Within the study of a defect (r²SCAN, against HSE06's band edges, with one trapped carrier's self-interaction removed), the point defect Li_Sr in SrO3 (space group Aea2) is found to have a formation energy of the defect with the Fermi level at mid-gap, under growth conditions that favour it of -0.17 eV.